Calculated properties

Ti2Ru3Al (P4/mmm) by LDA (VWN) -> density of states N(E) averaged over approximately E_F ± 0.2 eV 0.408 states/eV per atom
Co2ZnSn4 (R-3m), (10-11) surface, 7.2 Å film by DFT-PBEsol -> density of states N(E) averaged over approximately E_F ± 0.2 eV 0.729 states/eV per atom
VW2Si6 (Immm) by DFT-PBEsol -> density of states N(E) averaged over approximately E_F ± 0.2 eV 0.303 states/eV per atom
Zr3TiVN5 (Imm2), (010) surface, 6.7 Å film by hybrid DFT (HSE06) (remark: not the ground state) -> density of states N(E) averaged over approximately E_F ± 0.2 eV 0.164 states/eV per atom, spin polarization near the Fermi level -6.67 %, highest spin moment of any atom 2.179 Bohr magnetons